DFT results

1. Br4MnV in P2/m, No. 10: r2SCAN+U+rVV10 electrons per atom (filled shells, Mn 3d) 5.2, band centre from the valence band top (filled shells, Mn 3d) -4.04 eV, electrons per atom (filled shells, V 3d) 3.7, band centre from the valence band top (filled shells, V 3d) -0.84 eV, electrons per atom (filled shells, Br 4p) 5.5, band centre from the valence band top (filled shells, Br 4p) -3.16 eV
2. CoCuZr2 in P21/m, No. 11: DFT-r2SCAN electrons per atom (filled shells, Zr 4d) 3.2, band centre from the Fermi level (filled shells, Zr 4d) -2.05 eV, electrons per atom (filled shells, Co 3d) 7.9, band centre from the Fermi level (filled shells, Co 3d) -1.87 eV, electrons per atom (filled shells, Cu 3d) 9.6, band centre from the Fermi level (filled shells, Cu 3d) -3.69 eV
3. ordered Mg0.5Zn0.5TeO3 in C2/c, No. 15: DFT-r2SCAN electrons per atom (filled shells, Zn 3d) 9.9, band centre from the valence band top (filled shells, Zn 3d) -4.69 eV, electrons per atom (filled shells, Te 5s) 1.3, band centre from the valence band top (filled shells, Te 5s) -8.14 eV, electrons per atom (filled shells, Te 5p) 1.9, band centre from the valence band top (filled shells, Te 5p) -4.48 eV
4. zinc-blende BeSe in F-43m, No. 216: DFT-r2SCAN electrons per atom (filled shells, Se 4p) 4.3, band centre from the valence band top (filled shells, Se 4p) -2.78 eV
5. PdPt2Zn3Zr3 in P-62m, No. 189: DFT-r2SCAN electrons per atom (filled shells, Zn 3d) 9.9, band centre from the Fermi level (filled shells, Zn 3d) -7.28 eV
6. Sb5Sc4Y in Immm, No. 71: r2SCAN+rVV10 electrons per atom (filled shells, Y 4d) 2.1, electrons per atom (filled shells, Sc 3d) 1.8, band centre from the Fermi level (filled shells, Sc 3d) -2.15 eV, electrons per atom (filled shells, Sb 5s) 1.6, band centre from the Fermi level (filled shells, Sb 5s) -9.30 eV, electrons per atom (filled shells, Sb 5p) 4.0
7. Mg2Rh3Sb2 in R3m, No. 160: DFT-r2SCAN electrons per atom (filled shells, Rh 4d) 8.7, band centre from the Fermi level (filled shells, Rh 4d) -2.82 eV, electrons per atom (filled shells, Sb 5s) 1.6, band centre from the Fermi level (filled shells, Sb 5s) -10.65 eV, electrons per atom (filled shells, Sb 5p) 3.7, band centre from the Fermi level (filled shells, Sb 5p) -4.41 eV
8. La2MgNY in P4/mmm, No. 123: r2SCAN+rVV10 electrons per atom (filled shells, N 2p) 4.0, band centre from the Fermi level (filled shells, N 2p) -3.07 eV
9. As2Se3 in P-31c, No. 163: r2SCAN+rVV10 electrons per atom (filled shells, As 4s) 1.9, band centre from the Fermi level (filled shells, As 4s) -10.76 eV, electrons per atom (filled shells, As 4p) 2.7, electrons per atom (filled shells, Se 4p) 4.3, band centre from the Fermi level (filled shells, Se 4p) -3.20 eV
10. Fr2Cr3Se6 in C2/m: r2SCAN+rVV10 electrons per atom (filled shells, Cr 3d) 4.7, band centre from the Fermi level (filled shells, Cr 3d) -1.86 eV, electrons per atom (filled shells, Se 4p) 4.7, band centre from the Fermi level (filled shells, Se 4p) -2.38 eV
11. heidornite (B5Ca3ClH2Na2O18S2): DFT-r2SCAN electrons per atom (filled shells, Cl 3p) 5.7, band centre from the valence band top (filled shells, Cl 3p) -0.89 eV, electrons per atom (filled shells, O 2p) 5.0, band centre from the valence band top (filled shells, O 2p) -2.96 eV
12. RbHgI3·H2O in Cc, No. 9: r2SCAN+rVV10 electrons per atom (filled shells, H 1s) 0.4, band centre from the valence band top (filled shells, H 1s) -7.60 eV, electrons per atom (filled shells, I 5p) 5.5, band centre from the valence band top (filled shells, I 5p) -1.18 eV
13. ordered Mg0.5Cd0.5SnAs2 in I-4, No. 82: r2SCAN+rVV10 electrons per atom (filled shells, Cd 4d) 10, band centre from the valence band top (filled shells, Cd 4d) -8.30 eV, electrons per atom (filled shells, Sn 5s) 1.3, band centre from the valence band top (filled shells, Sn 5s) -7.91 eV, electrons per atom (filled shells, Sn 5p) 2.2, electrons per atom (filled shells, As 4s) 1.7
14. NiScZn2 in F-43m, No. 216: DFT-r2SCAN electrons per atom (filled shells, Sc 3d) 2.4, band centre from the Fermi level (filled shells, Sc 3d) -2.04 eV, electrons per atom (filled shells, Ni 3d) 9.0, band centre from the Fermi level (filled shells, Ni 3d) -1.68 eV, electrons per atom (filled shells, Zn 3d) 9.9, band centre from the Fermi level (filled shells, Zn 3d) -7.47 eV
15. Ga2TiZr2 in P4/mbm, No. 127: DFT-r2SCAN electrons per atom (filled shells, Ga 4p) 2.5, band centre from the Fermi level (filled shells, Ga 4p) -2.08 eV
16. La2RuZn6 in C2/m, No. 12: DFT-r2SCAN electrons per atom (filled shells, Zn 3d) 10, band centre from the Fermi level (filled shells, Zn 3d) -7.36 eV